Computed values

| formula | space group | system | method | remark | result |
|---|---|---|---|---|---|
| hexagonal La2O3 | P-3m1 | F on O's site next to a vacancy of O, charge -2, spin 3/2, on the O site with 6 La at a mean 2.73 Å and the O site with 4 La at a mean 2.39 Å, about Cs symmetry, nucleus: O with 4 La at 2.30 to 2.43 Å, 2.43 Å from the atom with the most spin, mean of 2 alike | r²SCAN on HSE06 geometries | the ground state is unsure; in a test radical the isotropic part was over 25% off the all-electron value | isotropic hyperfine parameter a for ¹⁷O -2.42 MHz; ¹⁷O anisotropic HFCC A<sub>aniso</sub> (A∥ = A<sub>iso</sub> + 2A_aniso) 1.05 MHz |
| Mg-doped Σ13 (31-40)[0001] symmetric tilt grain boundary in hcp Ru | - | Ru substitutional site, 0.9 Å off the boundary plane, 1 solute/0.83 nm² | DFT-r2SCAN | this method missed its lab check | energy change on moving the solute from a substitutional site in bulk Ru to the segregation site -0.95 eV |
| bare amorphous Al2O3 | - | Ga atom (bonded to 2 C, and to O of the surface) of intact adsorbed GaMe3, coverage 0.90 per nm² | HSE06 ΔSCF on r²SCAN+rVV10 geometries | not checked against measurements; one small patch, and a learned potential made the glass; partly dissociated, with a bond stretched by over 18%; at best metastable, as a reacted form is lower | ΔE<sub>B</sub>(Ga 2p3/2) with Ga bonded to 3 C in gas-phase GaMe3 as zero 0.18 eV |
| Cu | Fm-3m, No. 225 | foreign Pt atom on the (100) crystal face, on unreconstructed stepped (9 -1 1) with 11.4 Å terraces and step edges parallel to [011], one Pt every 7.6 Å along the step direction | RPBE on rescaled PBEsol geometries | the same calculation in r2SCAN+rVV10 missed its lab check | terrace-to-step segregation energy (lowest-energy site on each, positive for enrichment at steps) 0.21 eV; step energy change Δβ per unit length (Pt moved from terrace to step) -27 meV/Å; log₁₀ of the step/terrace Boltzmann population ratio per site at 25 °C (lowest-energy site of each, dilute limit) 3.6; log₁₀ of the step/terrace Boltzmann population ratio per site at 200 °C (lowest-energy site of each, dilute limit) 2.3; log₁₀ of the step/terrace Boltzmann population ratio per site at 400 °C (lowest-energy site of each, dilute limit) 1.6 |